second transition state in the aqueous cleavage of the Sn-N bond of SnF3-NHSn(OH)3 (a cluster model of the oxidised surface of a nitride of Sn) by HF with H3O⁺, 3 further explicit waters, etchant at 1 mol/L, its parts already together, a path on which the metal first binds the new group; at this point: Sn-N breaks and H transfer; B3LYP-D4/C-PCM; Sn-N distance (bond to the leaving group) 3.084 Å; magnitude of the imaginary frequency 72 cm-1
transition state of the gas-phase ligand exchange Sn(N(CH3)2)4 + SiH2Cl2 → Sn(N(CH3)2)3Cl + SiH2ClN(CH3)2, on the singlet surface; ωB97X-D3(BJ); Sn-N distance (breaking bond) 2.18 Å; Sn-N Mayer bond order (breaking bond) 0.51; Si-Cl distance (breaking bond) 2.31 Å; Si-Cl Mayer bond order (breaking bond) 0.69; Sn-Cl distance (forming bond) 2.73 Å; Sn-Cl Mayer bond order (forming bond) 0.41